DFT results

ordered Zr0.75Ti0.25O2 (space group Pm) | DFT-HSE06 (remark: doubtful: the cell and its end members may not have kept one structure) | energy of mixing from TiO2 and ZrO2 in the Pnma structure: 28.28 meV/atom
Na2SnBr4 (space group Cmmm), Pb substituting for Sn, 1 in 4 | PBEsol+D3(BJ) (remark: doubtful: it includes the strain energy of another functional's geometry) | substitution energy: -0.26 eV
USb (space group Pm-3m), (110) surface, 7.8 Å film | MGGAC | density of states within about 0.2 eV of the Fermi level: 0.545 states/eV per atom | spin polarisation near the Fermi level: 54.34 % | largest spin moment on one atom: 2.900 μB
Zr2PtSi2Ge, slab cut parallel to the (100) plane, slab thickness of about 8 Å, surface indexed in the ordered cell | DFT-HSE06 | calculated band gap: 0.00 eV
Ag4TeSeS6 (space group P1) | DFT-HSE06 | mean distance from Se to its 3 nearest neighbours: 2.196 Å
LaRhSn3 (space group I4mm), (100) surface, 9.5 Å film | optPBE-vdW | calculated band gap: 0.00 eV
beta-Sr2GeN2(110) surface, 9.7 Å thin film | r2SCAN+rVV10 | calculated smallest direct gap: 0.636 eV
ordered Sr1.5Ca0.5Zn (space group P4/mmm) | optB88-vdW | energy of formation: -0.15 eV/atom
Mg2MnSe3 (space group Imm2), (100) surface, 4.2 Å film | DFT-HSE06 (remark: not the ground state) | electron affinity: 3.16 eV
La2Pd6P (lanthanum palladium phosphide) (space group R-3m) | DFT-PBEsol | volume: 18.0 Å³/atom
BiPO4 (bismuth orthophosphate) (space group Cmcm), (100) surface plane, 10.5 Å thin film | DFT-PBEsol | ionization energy: 7.39 eV
intermetallic Mg8Ru4AlIn3 (space group Imm2) | PET-OMat-S (machine-learned potential) | shear modulus (Hill average): 28.28 GPa | Young's modulus (Hill average): 75.72 GPa | highest zone-centre vibration of the computed cell: 312.4 cm⁻¹ | energy of mixing from Mg2RuIn and Mg2RuAl in the P63/mmc structure: 6.236 meV/atom | Poisson's ratio (Hill average): 0.339 | longitudinal speed of sound in a polycrystal: 4.706 km/s
AgCu8Sn3 (space group C2), neutral Ag-on-Sn antisite (next to 12 Cu), 48-atom cell, from the pure elements | DFT-r2SCAN (remark: doubtful) | defect formation energy: 0.12 eV
intermetallic BaLa2Co (space group R3m) | DFT-PBEsol | energy of formation: -0.03 eV/atom
LaYO2Te (space group I4mm) | MACE-MPA-0 (machine-learned potential) | energy of formation: -3.08 eV/atom
BaAg2BSe4 (space group I-42m), neutral B vacancy, 32-atom cell | DFT-r2SCAN | density of states within about 0.4 eV of the Fermi level: 0.421 states/eV per atom
Rb3TaSe2Po2(110) surface (space group Fmm2), 8.5 Å thin film | HSE12 | ionization energy: 5.35 eV
intermetallic FeCo2Ni2 (space group R3m) | DFT-r2SCAN | energy of formation: 0.01 eV/atom
TaMo3Se8 (tantalum molybdenum selenide) (space group P-6m2), point defect Te_Se (site 4 of 4), 1/24 substitution | r2SCAN+D3(BJ) | density of states within about 0.4 eV of the Fermi level: 0.205 states/eV per atom
SnGeS2Se2 (space group P3m1), point defect Se_S (q = 0) (next to 3 Ge), 24-atom cell, chemical potentials of the pure elements | rVV10 | defect formation energy: 0.17 eV
Ca2Pd3AgAs4 (calcium palladium silver arsenide) (space group P-4m2), point defect As_Ag (q = 0), 40-atom cell, chemical potentials of the pure elements | DFT-PBEsol | defect formation energy: 0.78 eV
MgCe6Sn (space group P4/mmm) | DFT-PBEsol | volume: 25.7 Å³/atom
LaSc3O6 (lanthanum scandium oxide) (space group R3) | DFT-PBEsol | volume: 12.5 Å³/atom
TlInTiF6 (thallium indium titanium fluoride) (space group Cm), point defect V_F (q = 0) (site 3 of 4), 36-atom host supercell | r2SCAN+rVV10 | net spin moment of the cell: 1 μB | largest spin moment on one atom: 0.535 μB
CoCl3 (cobaltic chloride), point defect V_Cl (q = 0) in a sheet, 32-atom host supercell | N12-SX (remark: doubtful: the run may have ended in a false, metastable or unconverged electronic or spin state) | electron affinity: 4.70 eV
PtNiZn3 (space group C2/c), (001) surface, 6.4 Å film | r2SCAN+rVV10 | work function: 4.88 eV
Y2PdGe (yttrium palladium germanide) (space group P2_1/m), (110) surface plane, 10.0 Å thin film | optB88-vdW | work function: 4.35 eV
Ti2GaC MAX phase (space group P6_3/mmc), point defect Li_Ga, 1/8 substitution | PET-OMAD-S (machine-learned potential) | substitution energy: 1.65 eV
Bi2Sn3As6 (bismuth tin arsenide) (space group Cm) | DFT-PBEsol | density of states within about 0.4 eV of the Fermi level: 0.297 states/eV per atom
Y3Sc3In2N8 (space group P2/m), neutral In vacancy (site 2 of 2), 32-atom cell, from the pure elements | PET-OMat-S (machine-learned potential) | defect formation energy: 5.12 eV
Tl2HgSiTe4(001) surface (space group I-42m), 17.5 Å thin film | DFT-r2SCAN | work function: 5.23 eV
Mg2ScGe (magnesium scandium germanide) (space group P4/mmm), point defect Mg_Ge (q = 0), 32-atom host supercell | DFT-PBEsol | density of states within about 0.4 eV of the Fermi level: 0.408 states/eV per atom